Computed values

| compound | symmetry | functional | result |
|---|---|---|---|
| triiron aluminide | I4/mmm | r2SCAN meta-GGA | aluminum site moment -0.14 Bohr magnetons |
| Na₂Cu(NO₃)₄ | P2₁/c | r2SCAN+U | copper site moment 0.69 Bohr magnetons |
| Zr₆VGa₂ | P-62m | r2SCAN meta-GGA | vanadium site moment -1.15 Bohr magnetons |
| FeAlAm₃S₇ | P6₃ | r2SCAN meta-GGA | iron site moment -3.64 Bohr magnetons; americium site moment 5.97 Bohr magnetons |
| NaIn₂MoF₈ | C2/m | r2SCAN+U | molybdenum site moment 1.74 Bohr magnetons |
| Cs₃RbZn₂F₉ | P-3m1 | r2SCAN meta-GGA | zinc site moment 0.15 Bohr magnetons |
| Co₂Ni | I4/mmm | r2SCAN meta-GGA | cobalt site moment 1.98 Bohr magnetons; nickel site moment 0.77 Bohr magnetons |
| Zr₆C₂N | P-31m | r2SCAN meta-GGA | zirconium site moment 0.07 Bohr magnetons |